Computed values

Q: What does LAK on r2SCAN geometries give for an O atom (bonded to 2 In and 1 Ga at 1.88 to 2.32 Å) in amorphous In-Ga oxide (In:Ga = 1:1) (defect-free, quenched sample 1) (remark: such values missed their lab check; a learned potential made the glass)?
A: The ¹⁷O QCC (C_Q) is 4.56 MHz.

Q: What does r2SCAN+rVV10 give for P21/c Hf0.5Zr0.5O2 with 12.5% of the cations replaced by La and 12.5% by Nb (unstressed, disorder represented by a single Hf12Zr12La4Nb4O64 quasirandom cell) (remark: not checked against measurements)?
A: The smallest of the three pseudocubic lattice parameters is 5.184 Å, the intermediate axis length of the pseudocubic unit cell is 5.212 Å and the longest cell edge in the pseudocubic setting is 5.403 Å.

Task: estimate the transition-state theory on optB88-vdW//r2SCAN+rVV10 result for the reaction HBpin → B(pin)* + H* (HBpin = pinacolborane) on clean ruthenium (0001) surface (A = 1.01 nm², P = 10 Pa) (remark: r2SCAN+rVV10 missed its lab check on sticking probabilities; a higher saddle may lie on the way; assumes that the H is carried off).
Answer: log10 of the net rate per site in s⁻¹ at 150 °C, for this reaction in the absence of competing ones 4.4, log10 of the net rate per site in s⁻¹ at 250 °C, for this reaction in the absence of competing ones 4.3, log10 of the net rate per site in s⁻¹ at 350 °C, for this reaction in the absence of competing ones 4.3 and log10 of the net rate per site in s⁻¹ at 450 °C, for this reaction in the absence of competing ones 4.2

Q: What does LAK on r2SCAN geometries give for an In atom (neighbours O at 2.13, 2.14, 2.23, 2.23, 2.25 and 2.43 Å; nearest metal Zn at 3.29 Å; 3.11 Å from the defect) at interstitial H (charge 0; as H on metal; nearest metals Ga at 1.8 Å, Zn at 2.6 Å, Zn at 2.7 Å, Ga at 2.7 Å and In at 3.1 Å) in amorphous multicomponent oxide with In, Ga and Zn cations in a mole ratio of 5:1:6 (remark: a learned potential made the glass; the isotropic part lacks core polarization; this form is never the stable one in HSE06)?
A: The A_iso(¹¹⁵In) is -53.8 MHz, the smallest-magnitude eigenvalue of the In-115 hyperfine matrix is -51.7 MHz, the A_mid(¹¹⁵In) (hyperfine principal value of intermediate magnitude) is -52.1 MHz and the A_max(¹¹⁵In) (hyperfine principal value of largest magnitude) is -57.6 MHz.

Task: estimate the B2GP-PLYP-D3(BJ)//ωB97X-D3(BJ) result for the dissociation of GeF4(PH3) into GeF3(PH3) and F in the gas phase (remark: not checked against measurements).
Answer: ΔE_diss(0 K) 5.10 eV

Q: What does RPBE at r2SCAN's lattice give for the C–P complex (C_i–P_C) in 4H-carborundum (P63mc) (4H polytype, charge +1, C1 symmetry, local vibrational mode: the 2nd highest of 2) (remark: may lie within the host's longitudinal optical band)?
A: The harmonic frequency ω is 948 1/cm.

Q: What does r²SCAN give for an extra Cu atom in amorphous WO3 (charge +2, mean over cells' lowest sites) (remark: a learned potential made the glass)?
A: The QTAIM charge of Cu is 1.36 e and the total spin magnetic moment is 1 μB.

Task: estimate the PBEsol result for a single Ru adatom on Cu(111) with Ag in a quarter of its top layer (remark: not checked against measurements; the added element's arrangement is assumed).
Answer: surface migration energy by the hopping mechanism, easiest direction 0.574 eV and E_a (exchange mechanism, adatom with surface atom) 0.857 eV

Q: What does rev-vdW-DF2 give for the sublimation 1/2 Al2(C4H10NO)2(Me)4(s) → AlC6H16NO(g) (C4H10NO has SMILES CNCCC[O-]) (crystal of discrete molecules packed in P21/c, 2 f.u. in the primitive cell) (remark: this method missed its lab check on differences between like compounds; probably too high, as the crystal has no thermal expansion or disorder)?
A: The S_gas − S_solid at 298 K and 1 bar is 220 J/(mol K).

Task: estimate the optB88-vdW//r2SCAN+rVV10 result for the reaction [C5H7O2]* + MoO2Cl2 → Cl* + [C5H7O2]MoO2Cl* at a full inhibitor layer of acetylacetone (enol) (bound by Hacac + OH* → C5H7O2* + H2O; 3.0 per nm²) on m-ZrO2(-111) hydroxylated with 4.5 bridging OH nm⁻² (supercell area of 1.33 nm²) (remark: not checked against measurements).
Answer: energy change of reaction from isolated reactants to adsorbed products -0.37 eV

Q: What does PBE0-D3(BJ)/SMD//B3LYP-D4 give for neutral Si–N hydrolysis of Si(NHSiH3)2(NH2)-NH2 (Si3N4 cluster model) in water (3 additional explicit water molecules, pure water, associative mechanism) (remark: this method missed its lab check; ωB97M-V's Si-N barriers are far below those from measured etch rates)?
A: The overall free-energy barrier ΔG‡ (25 °C, largest climb from the reactants or any earlier minimum) is 74.7 kJ mol⁻¹ and the log10 of the per-bond transition state theory rate in s⁻¹ at 25 °C in pure H2O is -0.3.

Task: estimate the ωB97M-V//r2SCAN+rVV10 result for the etch step *Ga + *OH + HBr(g) → *Ga-Br + H2O(g) (HBr turning OH into H2O) on GaAs(110), with one OH on each top Ga and one H on each top As (1.35 nm² cell) (remark: not checked against measurements; a higher saddle may lie on the way; the saddle covers only a later part of the step; the saddle covers only part of the step; the surface is metastable, as it has a lower form).
Answer: reverse activation barrier relative to the adsorbed products 0.53 eV

Q: What does r²SCAN give for an In atom (bonded to 5 O; 3.07 Å from the defect) at interstitial H (charge -1; as a hydroxyl; nearest metals Zn at 2.4 Å, In at 2.4 Å, In at 2.8 Å, Zn at 3.0 Å and In at 3.0 Å) in amorphous In-Zn oxide (In:Zn = 1:2) (remark: not checked against measurements; a learned potential made the glass; it may ionize in a larger cell; metals trap two of the electrons, and in HSE06 such forms are almost never as stable as charge +1; without the cell's charged background, about 0.2 eV higher per unit of positive charge; with the core hole its sign may differ)?
A: The In 1s XPS binding energy shift (initial-state approximation) referenced to the mean of all In sites in the defect-free film is 0.12 eV and the ΔE_B(In 1s, initial state) with respect to the same site in the defect-free cell is -0.03 eV.

Q: What does RPBE give for Hf (0001) (remark: the slab's magnetism may be an artefact)?
A: The vacuum work function is 4.19 eV.

Task: estimate the r²SCAN result for an O atom (bonded to 5 Ti at 2.08 to 2.33 Å; 0.1 Å from the defect's centre; in the electrode's outer plane) at an N vacancy (in the electrode's outer plane) in a stack of O-enriched TiN(001)/monoclinic ZrO2(010)/TiN(001) heterostructure (O excess of 5.5 nm⁻²) (remark: one small model of the interface; includes a wider rearrangement of the stack; atoms move off their sites).
Answer: net atomic charge of O from Bader analysis of the ground state -1.38 e

Task: estimate the r²SCAN result for an O atom (bonded to 1 In and 2 Ga; 3.60 Å from the defect) at interstitial H (charge +1; as a hydroxyl; nearest metals Ga at 2.4 Å, Ga at 2.5 Å, Ga at 2.6 Å, Ga at 2.6 Å and In at 2.7 Å) in amorphous multicomponent oxide with In, Ga and Zn cations in a mole ratio of 1:4:1 (remark: such values missed their lab check; a learned potential made the glass).
Answer: ¹⁷O QCC (C_Q) 3.96 MHz and EFG tensor asymmetry 0.59